Calculated properties

[rev-vdW-DF2] amorphous SiO2 with 4.1 OH per nm², band of the rock of CH2 bonded to C and Si (mixed with the rock of CH2 bonded to two C; one mode per cell) at the reacting site after the step O-H* + O-Si(nPr)Cl2* → (O)2Si(nPr)Cl* + HCl (earlier: Si(nPr)Cl3 binds at O-H and loses Cl as HCl), 1.5 nm² cell (remark: such values missed their lab check in r2SCAN+rVV10; one small patch, and a learned potential made the glass; the product may have lower forms; less sure, as it couples to atoms that were held): harmonic wavenumber = 658 cm-1